When the gas-phase insertion MoH2Cp2 + SiH2 → MoH(SiH3)Cp2 is calculated with transition-state theory with Eckart tunneling on ωB97M-V//ωB97X-D3(BJ) (remark: this method missed its lab check on rates; in ωB97M-V at 300 °C it's limited by collisions, so only an upper bound; overstated, as the saddle lies below the reactants; may be far slower at low pressure), the common logarithm of the limiting high-pressure reaction probability per collision at 100 °C is 0.0, the common logarithm of the limiting high-pressure reaction probability per collision at 200 °C is 0.0, the common logarithm of the limiting high-pressure reaction probability per collision at 300 °C is -0.1 and the common logarithm of the limiting high-pressure reaction probability per collision at 400 °C is -0.4.
We ran transition-state theory on r²SCAN+rVV10 on the reaction RuO4 → RuO3* + O* at a full inhibitor layer of isopropanol (bound by iPrOH → C3H7O* + ½ H2; 5.0 per nm²), less one molecule per cell, on pristine TiN(100) (1.78 nm² surface unit cell, gas-phase pressure of 10 Pa) (remark: not checked against measurements; from a constrained structure, not a true saddle; its electronic state is in doubt; with estimated vibrations) and found that its decadic logarithm of the reaction probability per incident molecule at 250 °C is 0.0.
When the reaction MoO2Cl2 → MoO2Cl* + Cl* at a full inhibitor layer of (diethylamino)trimethylsilane (bound by SiMe3(NEt2) → C4H10N* + SiC3H9*; 1.3 per nm²), less one molecule per cell, on bare Mo(110) (1.54 nm² cell, gas at 10 Pa) is calculated with transition-state theory on r²SCAN+rVV10 (remark: not checked against measurements; an upper limit; with estimated vibrations), the decadic logarithm of the reaction probability per incident molecule at 400 °C is 0.0.
We ran transition-state theory on rev-vdW-DF2//r²SCAN+rVV10 on the reaction O-H* + Zr(NMe2)4 → O-Zr(NMe2)3* + HNMe2 (Zr(NMe2)4 = tetrakis(dimethylamido)zirconium) at a full inhibitor layer of (dimethylamino)trimethylsilane (bound by SiMe3(NMe2) + H* → SiC3H9* + C2H7N; 3.0 per nm²) on hydroxylated monoclinic ZrO2(-111) facet bearing 4.5 bridging OH groups per square nanometer (1.33 nm² surface unit cell, gas-phase pressure of 10 Pa) (remark: not checked against measurements; a higher saddle may lie on the way; no saddle was found; the products lie above the transition state; with estimated vibrations) and found that its decadic logarithm of the reaction probability per incident molecule at 250 °C is -42.8.